| crystal | symmetry | case | functional | remark | energy of the overall reaction per atom removed [eV] |
|---|---|---|---|---|---|
| bulk Al2O3 | R-3c | etch reaction 1/2 Al2O3(s) + 3 HCl(g) + DME(g) → AlCl3(DME)(g) + 1.5 H2O(g) (DME = 1,2-dimethoxyethane) | r2SCAN+rVV10 | - | 0.07 |
| ZnF2(110) | - | reaction Zn* + 2 F* + CF3COOH(g) → Zn vacancy + ZnF(CF3COO)(g) + HF(g) at a top Zn atom (originally bonded to 5 F), 1.65 nm² cell | r2SCAN+rVV10 | this method missed its lab check on which materials etch | 3.90 |
| bulk crystalline LaCl3 | P63/m | etch reaction LaCl3(s) + 3 Hdmae(g) → La(dmae)3(g) + 3 HCl(g) (dmae = 2-dimethylaminoethoxide) | RPBE//r2SCAN+rVV10 | only r2SCAN+rVV10 has a lab check's verdict | 2.81 |
| SnF4 (001) | - | reaction Sn* + 4 F* + H2O(g) → Sn vacancy + SnF3(OH)(g) + HF(g) at a top Sn atom (originally bonded to 6 F), 1.65 nm² cell | rev-vdW-DF2//r2SCAN+rVV10 | r2SCAN+rVV10 missed its lab check on which materials etch | 3.47 |
| m-HfO2(-111) fluorinated to 18.3 F per nm² | - | reaction Hf* + 4 F* + 2 Hacnac(g) → Hf vacancy + HfF2(acnac)2(g) + 2 HF(g) (acnac = 4-iminopent-2-en-2-olate) at a top Hf atom (originally bonded to 6 F; already out on the surface, 6.3 Å from its lattice site), in a rebuilt form of the surface, 1.31 nm² cell | ωB97M-V//r2SCAN+rVV10 | r2SCAN+rVV10 missed its lab check on which materials etch; the surface has many rebuilt forms, and lower ones may exist; the surface is metastable, as it has a lower form | 2.21 |
| fluorinated anatase TiO2(101), with 10.3 F per nm² | - | reaction Ti* + 4 F* + 2 HI(g) → Ti vacancy + TiF2I2(g) + 2 HF(g) at a top Ti atom (originally bonded to 4 O and 2 F), 1.16 nm² cell | RPBE//r2SCAN+rVV10 | r2SCAN+rVV10 missed its lab check on which materials etch | 1.85 |
| bulk crystalline GaF3 | R-3c | etch reaction GaF3(s) + HBr(g) → GaF2Br(g) + HF(g) | RPBE//r2SCAN+rVV10 | only r2SCAN+rVV10 has a lab check's verdict | 0.59 |
| HfOF2 (amorphous) | - | reaction Hf* + 4 F* + 4 Hacac(g) → Hf vacancy + Hf(acac)4(g) + 4 HF(g) at a top Hf atom (originally bonded to 6 F), 1.39 nm² cell | r2SCAN+rVV10 | this method missed its lab check on which materials etch; one site of one small amorphous model | 2.91 |